| formula | space group | system | functional | remark | surface energy [J/m²] |
|---|---|---|---|---|---|
| Ba3La4O9 | R3 | (02-27) surface | r2SCAN meta-GGA | - | 0.73 |
| V5Si4 | P41212 | (100) surface | DFT (PBEsol) | - | 2.34 |
| PtAg2S | Cmcm | (310) surface | RPBE | perhaps lowered by a distortion | 0.28 |
| CLa₈O₂₆Si₅Sr₂ | P1 | (101̄) slab | r2SCAN meta-GGA | - | 1.19 |
| AsGe₃LiTe₅ | R3m | (0001) slab | r²SCAN+rVV10 | - | 0.42 |
| Pt₂SrZn₄ | P4₂/mnm | (211) slab | r2SCAN meta-GGA | - | 1.04 |
| Ba₄I₃In | P2/c | (101̄) slab | r²SCAN+rVV10 | - | 0.36 |
| BeO₃Zn₂ | Cmc2₁ | (110) slab | r²SCAN+rVV10 | - | 1.48 |
| CaSnTeO6 | P312 | (0001) surface | r²SCAN+rVV10 | - | 1.04 |
| AgGa₂Sc₃ | P3̄m1 | (101̄2) slab | r2SCAN meta-GGA | - | 1.63 |
| CrGeO4 | I41md | (110) surface | r2SCAN meta-GGA | - | 1.29 |
| AlRe₂ | I4/mmm | (107) slab | DFT (PBEsol) | - | 3.19 |